Computed values

Task: estimate the LDA result for Ag4ScKO4 [No. 119] (at p = 10 GPa) (remark: doubtful).
Answer: hole conductivity effective mass (directional harmonic mean) 1.532 m0

Q: What does PBE+D3(BJ) give for InGaSeTe [R3m] (-1.2% biaxial strain in the (0001) plane) (remark: without LO-TO splitting)?
A: The maximum zone-center phonon frequency (no LO-TO splitting) is 254 1/cm.

Task: estimate the HSE06@PBE result for PbCdSe2 [R3m] (at 4 GPa).
Answer: calculated electronic band gap 1.1 eV

Q: What does MACE-MPA-0 (machine-learned potential) give for CdBaPF [No. 129] ((001) biaxial strain, ε = +3%)?
A: The total energy per atom referenced to zero strain is 9.907 meV/atom and the half-trace of the in-plane stress tensor (compression negative) is 2.161 GPa.

Task: estimate the r²SCAN result for SnHfSi2O8 [Cmmm] (on the lattice of SnGeSi2O8).
Answer: lowest zone-centre optic mode frequency (negative when imaginary) -29.67 1/cm

Task: estimate the PBEsol result for LuYO3 [No. 167].
Answer: hole conductivity effective mass (directional harmonic mean) 0.855 m0

Q: What does MACE-MPA-0 (machine-learned potential) give for ordered SnZr0.5Ti0.5O3 [No. 99] (remark: without LO-TO splitting)?
A: The maximum zone-center phonon frequency (no LO-TO splitting) is 872 1/cm.

Task: estimate the rSCAN result for PbSc2ZrO6 [R32] (remark: doubtful: it includes the strain energy of another functional's geometry).
Answer: E_form -3.1 eV/atom

Task: estimate the revTPSS result for WSe3 [No. 221].
Answer: electronic DOS in a window of about ±0.2 eV centered on the Fermi energy 0.735 states/eV per atom

Task: estimate the PET-OMat-S (machine-learned potential) result for SnSi3CGe3 [Cm] (+0.5% biaxial strain in the (100) plane).
Answer: volume 20 Å^3/atom

Q: What does PBE give for ordered Hf0.2Ti0.8N [No. 71]?
A: The calculated electronic band gap is 0.0 eV.

Q: What does SevenNet-0 (machine-learned potential) give for ordered Sc0.5Al0.5N [No. 166]?
A: The incompressibility is 272 GPa.